Calculated properties

DFT-PBEsol run on Pd₃Bi₂Te₂ (palladium bismuth telluride) (P3̄m1, #164) finished: resistivity ρ at 300 K = 18.3 μΩ-cm
DFT-PBEsol run on CoRuAl₂ intermetallic (Fm3̄m, #225) finished: resistivity ρ at 300 K = 5.6 μΩ-cm
DFT-PBEsol run on Mg₂Zr₂C (magnesium zirconium carbide) (P3̄m1, #164) finished: resistivity ρ at 300 K = 25.8 μΩ-cm
DFT-PBEsol run on TiZnAl₂ intermetallic (P4/mmm, #123) finished: resistivity ρ at 300 K = 6.7 μΩ-cm